{"formula": "CuAg3I4", "sg": "P-43m", "xc": "DFT-PBE", "hole mass (harmonic mean over directions) [m_e]": 0.486, "energy of mixing from CuI and AgI in the F-43m structure [meV/atom]": 4.678, "shear modulus (Hill average) [GPa]": 7.46, "Young's modulus (Hill average) [GPa]": 20.56, "highest zone-centre vibration of the computed cell [cm⁻¹]": 142.0, "Poisson's ratio (Hill average)": 0.379}
{"formula": "GaInSe₂", "sg": "#156", "case": "2D sheet, 1 ML", "xc": "r2SCAN+D3(BJ)", "hole mass (harmonic mean over directions) [m_e]": 3.104}
{"formula": "1T-hafnium disulfide", "sg": "#164", "case": "2D sheet, number of layers: 3", "xc": "PBE+D3(BJ)", "hole mass (harmonic mean over directions) [m_e]": 0.264}
{"formula": "BiAg₆SbSe₆", "sg": "#146", "xc": "DFT-PBE", "hole mass (harmonic mean over directions) [m_e]": 0.474, "energy of mixing from Ag3SbSe3 and Ag3BiSe3 in the R3c structure [meV/atom]": 0.225}
{"formula": "δ-gallium selenide", "sg": "#186", "case": "2D sheet, 1 ML", "xc": "PBE+D4", "hole mass (harmonic mean over directions) [m_e]": 3.060}
{"formula": "alpha-germanium selenide", "sg": "#62", "case": "2D sheet, 1 ML", "xc": "DFT-PBE", "remark": "doubtful", "hole mass (harmonic mean over directions) [m_e]": 0.193}
{"formula": "HfZrPbCaO₆", "sg": "#160", "xc": "DFT-r2SCAN", "hole mass (harmonic mean over directions) [m_e]": 1.616}
{"formula": "Ge₄Se₃S", "sg": "#160", "xc": "rev-vdW-DF2", "hole mass (harmonic mean over directions) [m_e]": 0.135, "shear modulus (Hill average) [GPa]": 25.60, "Young's modulus (Hill average) [GPa]": 63.43, "elastic constant C11 [GPa]": 96.80, "elastic constant C12 [GPa]": 25.89, "elastic constant C13 [GPa]": 27.12}
{"formula": "Mg2CdZn3O6", "sg": "Cm", "xc": "PBE+D3", "remark": "doubtful", "hole mass (harmonic mean over directions) [m_e]": 0.629}
{"formula": "HgCdCl₄", "sg": "#12", "xc": "DFT (LDA)", "hole mass (harmonic mean over directions) [m_e]": 1.208}
{"formula": "3R-molybdenum disulphide", "sg": "#160", "case": "2D sheet, number of layers: 3", "xc": "non-SCC DFTB+LJ (tight binding)", "hole mass (harmonic mean over directions) [m_e]": 0.611}
{"formula": "Zn₂Cd₃S₃Se₂", "sg": "#160", "xc": "DFT-PBEsol", "hole mass (harmonic mean over directions) [m_e]": 0.246}